First-principles data

Formula & Symmetry & Functional & Hole conductivity effective mass (directional harmonic mean) [m_e] \\
\hline
BaSrSnS4 & I4mm & TASK & 1.008 \\